DFT results

La$_{5}$AgIn$_{4}$(110) surface [P4/mmm] (film thickness 7.8 Å) was studied in r²SCAN, where its mean distance to the nearest neighbour equals 3.337 Å, its distance between the film's outermost nuclei equals 5.475 Å and its shortest distance between two atoms equals 3.136 Å.

Within r²SCAN, VCr(111) surface [Fd$\bar{3}$m] (film thickness 13.3 Å) is found to have a mean distance to the nearest neighbour of 2.389 Å, a distance between the film's outermost nuclei of 11.91 Å and a shortest distance between two atoms of 2.181 Å.